When α-Al(111) deposited on cubic LaRh2(111) is calculated with r2SCAN+rVV10, the ideal work of separation (W_sep) is 3.68 J/m2, the shortest interfacial contact distance is 2.43 Å and the contact potential difference Φ(Al) − Φ(LaRh2) is 1.06 eV.
When β-Al0.5In0.5GaO3/β-Al0.25In0.25Ga1.5O3 grown on β-Ga2O3(001) is calculated with a dielectric-dependent hybrid + SOC, the CBO (β-Al0.25In0.25Ga1.5O3 − β-Al0.5In0.5GaO3) is 0.029 eV, the calculated energy gap of β-Al0.5In0.5GaO3 is 4.815 eV and the calculated energy gap of β-Al0.25In0.25Ga1.5O3 is 5.036 eV.
When a Ni(111) coating on rock salt-type NaF(110) is calculated with r2SCAN+rVV10 (remark: this method failed a lab check: a work of adhesion's change between two substrates), the separation work is 0.62 J/m2, the work of adhesion (capped at twice the metal surface energy) is 0.62 J/m2 and the Young–Dupré contact angle is 138 degrees.
When Fm-3m ThN(100) on C2/m Zn2V2O7(110) is calculated with r2SCAN+rVV10 (remark: this method failed a lab check: work of separation), the ideal work of separation (W_sep) is 2.48 J/m2.
We ran r2SCAN with HSE06 band edges on Ti3Co on amorphous SiO2 (remark: a learned potential made the glass; doubtful) and found that its Schottky barrier height for holes is 5.57 eV.
When the ScNi2/AlN(10-10) contact is calculated with r2SCAN with HSE06 band edges (remark: this method failed its lab check), the Schottky barrier height for electrons is 2.49 eV and the Schottky barrier height for holes is 3.12 eV.
When P21/m PbTi3O7(001) on P41212 TeO2(110) is calculated with r2SCAN+rVV10 with HSE06 band edges, the VBO (PbTi3O7 − TeO2) is -0.12 eV and the CBO (PbTi3O7 − TeO2) is -0.96 eV.
We ran r2SCAN+rVV10 with HSE06 band edges on orthorhombic CoAsS(120) with a rhombohedral MoS2(0001) overlayer and found that its VBO (MoS2 − CoAsS) is 0.12 eV and its CBO (MoS2 − CoAsS) is -0.25 eV.